Simulation summary

Within DFT-PBEsol, AlGa4N4Sb (R3m, No. 160) is found to have a lowest ω_opt(Γ) (< 0 if imaginary) of 29.01 cm⁻¹. GaIn3N4 (I-42m, No. 121) was studied in DFT-PBEsol, where its enthalpy of formation equals -0.12 eV atom⁻¹. Within PBEsol+DMFT, GeMn3 (I4/mmm, No. 139) (ε_biax = +1% in the (100) plane) (remark: not the ground state) is found to have a highest long-lived on-site d-electron moment in the paramagnetic (PM) phase of 2.021 Bohr magnetons and a max. instantaneous d moment of 2.637 Bohr magnetons. AuCl2IK3Rb (Pm, No. 6) was studied in DFT-r2SCAN, where its maximum zone-centre phonon frequency ω_max of the modelled cell equals 146.3 cm⁻¹ and its ΔH_mix relative to Rb4AuICl2 (P2/m) and K4AuICl2 (P2/m) equals 4.653 meV per atom. Within DFT-r2SCAN, In2GaAs3 (P3m1) (on the lattice of In2GaP3) is found to have a ⟨dNN⟩ of 2.461 Å and a mean bond length between the As site and its 4 nearest neighbours of 2.497 Å. Within DFT-r2SCAN, MoO6RbTe (P312, No. 149) (-1% [0001] uniaxial strain) is found to have a density of states N(E) averaged over approximately EF ± 0.2 eV of 0.205 states/eV per atom. Within MS2, Al2BaRh (R-3m, No. 166) (remark: doubtful: it includes the strain energy of another functional's geometry) is found to have an enthalpy of formation of -0.50 eV atom⁻¹. BaCo2N2Pd2Sr3 (Fmmm, No. 69) was studied in SG4, where its volume equals 20.3 Å^3/atom. C2F4 (tetrafluoroethylene) (P2_1/c, No. 14) (external pressure of 4 GPa) was studied in DFT (LDA), where its calculated min. direct gap equals 4.628 eV. Within r²SCAN+SOC, Cu5NiPt2 (I4/mmm, No. 139) (+2% biaxial (100) strain at constant perpendicular cell length) (remark: doubtful: the average over energy may be far from the value at the Fermi level itself, and can even change the other way) is found to have a density of states N(E) averaged over approximately EF ± 0.2 eV of 0.712 states/eV per atom. Within DFT (LDA), Ca3Pd6Sn2Pb (C2/m) (remark: doubtful: it includes the strain energy of another functional's geometry) is found to have a ΔH_mix relative to CaPd2Sn (R-3m) and CaPd2Pb (R-3m) of 10.78 meV per atom. Within DFT-r2SCAN, BaCa3O4 (P6_3/mmc, No. 194) is found to have a calculated energy band gap of 2.36 eV. Br2CsRb (R-3m, No. 166) was studied in DFT (LDA), where its volume equals 40.0 Å^3/atom. Within DFT-r2SCAN, K3Cu3P2 (R-3m) is found to have a static dielectric constant ε0 of 10.9. CNTaTi (R-3m, No. 166) was studied in DFT-r2SCAN, where its electron-phonon resistivity at 300 K equals 26.1 μΩ cm. CuMn4Pd3 (P4/mmm, No. 123) was studied in DFT-PBEsol (remark: not the ground state), where its volume equals 14.0 Å^3/atom. γ-GaSe (R3m) (+4.5% shear strain between [11-20] and [1-100]) was studied in rVV10 (remark: without LO-TO splitting), where its highest-frequency Γ mode without LO–TO splitting equals 287 cm⁻¹. As measured, unstrained GaSe (γ, R3m) has a highest zone-centre phonon of 307.4 cm⁻¹ (single crystal, 298 K, A1 mode, Raman scattering). Within optB86b-vdW, HfPt2S4Se2 (P-3m1, No. 164) is found to have a volume of 20.9 Å^3/atom. Li2P2RbSc (P-3m1, No. 164) was studied in MACE-MPA-0 (machine-learned potential), where its enthalpy of formation equals -0.80 eV atom⁻¹. CdPb2SnTe4 (R3m, No. 160) was studied in DFT-PBEsol (remark: doubtful: the gap is so narrow that the bands may be crossed or inverted), where its calculated min. direct gap equals 0.464 eV. Within DFT-HSE06, GeSi5 (P3m1) (-2.25% biaxial strain in the (0001) plane) is found to have a calculated min. direct gap of 2.334 eV. SrHfO3 (strontium hafnate) (Cmcm, No. 63) was studied in DFT-PBEsol (remark: without LO-TO splitting), where its highest-frequency Γ mode without LO–TO splitting equals 731 cm⁻¹. Within PBEsol+D4, AlB4N5 (R3m) is found to have a hole effective mass mh* harmonically averaged over directions of 0.978 mₑ. Within MS2, Al2As6Ga5P (R3m, No. 160) (remark: doubtful: it includes the strain energy of another functional's geometry) is found to have an enthalpy of formation of -0.43 eV atom⁻¹. Ag2BaGe6Sr (Amm2, No. 38) was studied in PET-OMAD-S (machine-learned potential), where its polycrystalline transverse sound velocity equals 1.964 km/s and its elastic Debye temperature θD equals 234.0 K. N3Ti2Zr (R32, No. 155) was studied in DFT-r2SCAN, where its calculated energy band gap equals 0.00 eV. Within r²SCAN+D4, Cd2HgMgS4 (Pm, No. 6) (remark: without LO-TO splitting) is found to have a highest-frequency Γ mode without LO–TO splitting of 344 cm⁻¹. N3ScZr2 (C2/m, No. 12) was studied in DFT-HSE06, where its density of states N(E) averaged over approximately EF ± 0.4 eV equals 0.227 states/eV per atom. Cl6GeK2 (I4/m, No. 87) ([100]–[001] shear strain: +3%) was studied in WC, where its calculated energy band gap equals 1.97 eV. PtRh5 (P4/mmm, No. 123) was studied in DFT-r2SCAN, where its density of states N(E) averaged over approximately EF ± 0.4 eV equals 1.393 states/eV per atom. MgLa2GeO6 (R-3) (+2% uniaxial strain along [11-20]) was studied in HSE12+SOC, where its calculated min. direct gap equals 6.417 eV, its E(ε) − E(0) equals 3.563 meV per atom and its uniaxial stress (tension positive) equals 5.024 GPa. Pt2SSe (P-4m2) (-3% uniaxial strain along [110], other dimensions held) was studied in DFT-r2SCAN, where its lowest ω_opt(Γ) (< 0 if imaginary) equals 99.36 cm⁻¹.